Simulation summary

GaSb (F-43m) at a substitutional Se doping level of 5.5×10²⁰ cm⁻³ (Sb-site dopant fraction x = 3.12%), periodically arranged neutral impurities, cell dimensions from r2SCAN+rVV10 for the undoped crystal, no spin-orbit interaction; TASK on r2SCAN geometries (remark: the same calculation in HSE06 missed its lab check; the sampled k-points may miss some valleys); shift of the absorption edge to higher energy in the dopant-free host with the same number of extra electrons in jellium 0.597 eV; electron optical effective mass (undoped host, same electron concentration, jellium background) 0.175 mₑ; unscreened plasma energy ħω_p of the undoped host at the same electron density in jellium 2.08 eV
CdTe (F-43m) at a substitutional Cu doping level of 9.0×10²⁰ cm⁻³ (Cd-site dopant fraction x = 6.25%), periodically arranged neutral impurities, cell dimensions from r2SCAN+rVV10 for the undoped crystal, no spin-orbit interaction; LAK on r2SCAN geometries (remark: the same calculation in HSE06 missed its lab check); optical band gap widening of the undoped host with the same number of holes in the rigid-band model 0.373 eV; m_opt (pristine host, rigid-band model, equal hole density) 0.643 mₑ; unscreened intraband plasma energy ħω_p of the dopant-free host with the Fermi level rigidly shifted to the same hole density 1.39 eV
γ-InSe (R3m) with Cd on 3.12% of the In sites (5.3×10²⁰ cm⁻³), bulk layered crystal, periodic array of neutral dopants, site beside 3 Se and 1 In (in its layer's lower half, along z), at the undoped r2SCAN+rVV10 lattice, site symmetry 3m, no spin-orbit coupling; HSE06 on r2SCAN+rVV10 geometries (remark: this method missed its lab check; another form is close in energy, and other methods may prefer it); increase in the optical gap ΔEg,opt 0.543 eV; hole optical effective mass 0.524 mₑ; bare plasma frequency ωp 1.18 eV
InSb (F-43m) at a substitutional Si doping level of 4.5×10²⁰ cm⁻³ (In-site dopant fraction x = 3.12%), periodically arranged neutral impurities, cell dimensions from r2SCAN+rVV10 for the undoped crystal, no spin-orbit interaction; HSE06 on r2SCAN geometries (remark: this method missed its lab check); ΔEBM (pristine host, rigid-band model, equal electron density) 1.046 eV; m*e,opt of the undoped host in the RBA at matched carrier density 0.177 mₑ; unscreened plasmon energy of the undoped host at matched electron density in the rigid-band approximation (RBA) 1.87 eV